{"compound": "alpha-quartz silica", "space_group": "P3₁21, #152", "system": "ε_[0001] = +1%, uniaxial", "method": "PBEsol", "lowest optical-branch frequency at the BZ center (negative for an imaginary mode) [1/cm]": 117.8, "mean high-frequency relative permittivity": 2.472, "direction-averaged n(0)": 1.572, "birefringence n∥ − n⊥ relative to the optic axis": 0.013, "measured": "unstrained SiO2 (quartz, P3121): refractive index = 1.553 (at 589.3 nm, 293 K), size of the birefringence = 0.009 (approximate value); unstrained SiO2 (α-quartz, P3121): electronic permittivity = 2.4"}
{"compound": "SrBiCuSe₃", "space_group": "Cmcm, #63", "method": "SevenNet-l3i5 (machine-learned potential)", "lowest optical-branch frequency at the BZ center (negative for an imaginary mode) [1/cm]": 31.04}
{"compound": "LaYAl₂O₆", "space_group": "R32, #155", "method": "MACE-MPA-0+D3(BJ) (machine-learned potential)", "lowest optical-branch frequency at the BZ center (negative for an imaginary mode) [1/cm]": -69.05}
{"compound": "RbKCl₂", "space_group": "P4/mmm, #123", "method": "PBE+D3(BJ)", "lowest optical-branch frequency at the BZ center (negative for an imaginary mode) [1/cm]": 47.21, "mean high-frequency relative permittivity": 2.335, "direction-averaged n(0)": 1.528, "birefringence n∥ − n⊥ relative to the optic axis": -0.003}
{"compound": "Ga₂BP₃", "space_group": "Imm2, #44", "method": "PBEsol", "lowest optical-branch frequency at the BZ center (negative for an imaginary mode) [1/cm]": 104.0}
{"compound": "PdReS4", "space_group": "Imma", "method": "PET-OMat-S (machine-learned potential)", "lowest optical-branch frequency at the BZ center (negative for an imaginary mode) [1/cm]": -113.7}
{"compound": "cubic lanthanum aluminate", "method": "PBE", "lowest optical-branch frequency at the BZ center (negative for an imaginary mode) [1/cm]": 134.7, "mean high-frequency relative permittivity": 4.812, "direction-averaged n(0)": 2.193, "birefringence n∥ − n⊥ relative to the optic axis": 0.000, "measured": "LaAlO3 (phase not stated): electronic permittivity = 4, refractive index = 4.98 (at 299792 nm, at 1 THz)"}
{"compound": "NbS2", "space_group": "P-3m1", "system": "+1% biaxial strain in the (0001) plane", "method": "optB88-vdW", "lowest optical-branch frequency at the BZ center (negative for an imaginary mode) [1/cm]": 188.4}
{"compound": "HfGeO₄ (hafnium germanate)", "space_group": "P4̄m2, #115", "method": "SevenNet-0 (machine-learned potential)", "lowest optical-branch frequency at the BZ center (negative for an imaginary mode) [1/cm]": -127.9}
{"compound": "Ruddlesden–Popper Ba₃Sn₂O₇", "method": "rigid-ion Morse (force field)", "lowest optical-branch frequency at the BZ center (negative for an imaginary mode) [1/cm]": 65.11}
{"compound": "VNbN₂", "space_group": "P321, #150", "method": "MACE-MPA-0 (machine-learned potential)", "lowest optical-branch frequency at the BZ center (negative for an imaginary mode) [1/cm]": -99.61}
{"compound": "HfS2", "system": "sheet, +1.5% biaxial strain in its plane", "method": "r2SCAN", "lowest optical-branch frequency at the BZ center (negative for an imaginary mode) [1/cm]": 151.6}